PBEsol ΔSCF on r2SCAN+rVV10 geometries predicts that a C atom (bonded to 3 H and Al) of intact adsorbed AlMe3 on bare cubic TaN(100), distorted (coverage 0.65 per nm²) (remark: not checked against measurements; the thin slab distorts; the surface is metastable, as it has a lower form; the slab is probably too thin, so it may be 0.4 eV off) has a C 1s XPS chemical shift vs. gas-phase Al(CH3)3 (its C bonded to 3 H and Al), corrected by adding the work function of the surface without the adsorbate of -1.86 eV.
PBEsol ΔSCF on r2SCAN+rVV10 geometries gives a C atom (bonded to 2 F, and to 2 Ru of the surface) of intact adsorbed CF2 on clean Ru(0001) surface (coverage 0.99 per nm²) (remark: not checked against measurements) a XPS chemical shift of C 1s vs. C bonded to 2 F in CF2(g) (adsorbate-free surface work function added) of -6.23 eV.